DFT results

Formula, Case, Functional, Remark, Result
oxygen vacancy (V_O) in low-density amorphous InGaZnO₄ (ρ = 4.75 g/cm³), "N = 168 atoms, sample 3, EF − E_CBM = 0, with respect to ½O₂", DFT-HSE06, a learned potential made the glass; not checked against measurements, lowest formation energy plus long-range migration barrier (charge +2) 4.31 eV
H interstitial in an amorphous In-Ga mixed oxide (In:Ga = 1:5 by moles of metal), "N = 180 atoms, sample 7, EF − E_CBM = 0, with respect to ½H₂", DFT-r2SCAN, "a learned potential made the glass; the activation energy is too high, to judge by measurements", lowest formation energy plus long-range migration barrier (charge +1) 0.58 eV
H interstitial in amorphous In-Ga-Zn-O (In:Ga:Zn = 1:4:1), "average over samples, Fermi energy at the conduction band bottom, with respect to ½H₂", DFT-r2SCAN, "a learned potential made the glass; the activation energy is too high, to judge by measurements", lowest formation energy plus long-range migration barrier (charge +1) 0.55 eV
H interstitial in an amorphous In-Ga mixed oxide (In:Ga = 2:1 by moles of metal), "average over samples, Fermi energy at the conduction band bottom, with respect to ½H₂", DD-PBE0, "a learned potential made the glass; the activation energy is too high, to judge by measurements", lowest formation energy plus long-range migration barrier (charge +1) 0.42 eV
H interstitial in an amorphous In-Zn mixed oxide (In:Zn = 1:1 by moles of metal), "N = 162 atoms, sample 7, EF − E_CBM = 0, with respect to ½H₂", HSE06 (relaxed in HSE06), "a learned potential made the glass; the activation energy is too high, to judge by measurements", lowest formation energy plus long-range migration barrier (charge +1) -0.23 eV
H interstitial in an amorphous Ga-Zn mixed oxide (Ga:Zn = 1:2 by moles of metal), "N = 156 atoms, sample 4, EF − E_CBM = 0, with respect to ½H₂", DD-PBE0, "a learned potential made the glass; the activation energy is too high, to judge by measurements", lowest formation energy plus long-range migration barrier (charge +1) 1.21 eV
hydrogen interstitial (H_i) in amorphous Ga₂O₃, "N = 180 atoms, sample 1, EF − E_CBM = 0, with respect to ½H₂", HISS, "a learned potential made the glass; the activation energy is too high, to judge by measurements", lowest formation energy plus long-range migration barrier (charge +1) 1.76 eV
oxygen vacancy in amorphous In–Zn–O (In:Zn = 1:3), "N = 153 atoms, sample 2, EF − E_CBM = 0, with respect to ½O₂", HISS, a learned potential made the glass; not checked against measurements; the highest saddle's energy is only estimated, lowest formation energy plus long-range migration barrier (charge +2) 4.00 eV